First-principles data

ZrCeSrBaO6 (No. 2) by r2SCAN meta-GGA => 4d orbital population per Zr atom (occupied states) 1.8, mean energy of the filled zirconium 4d states measured from the valence band edge -2.38 eV, 2p orbital population per O atom (occupied states) 5.0, mean energy of the filled oxygen 2p states measured from the valence band edge -1.36 eV
ordered Hf0.75Zr0.25As (No. 156) by r2SCAN meta-GGA => CIE L* 75, CIELAB red-green coordinate a* 2, b* (CIELAB color) 12, C* 12